Calculated properties

r2SCAN meta-GGA gives Ni at a Σ = 13 (431)[1̄11] symmetric tilt GB in face-centred cubic Cu (one segregated atom for every 0.98 nm² of boundary) (remark: this method missed its lab check) a segregation energy from a substitutional site in bulk Cu (negative if bound) (most stable site) of 0.02 eV.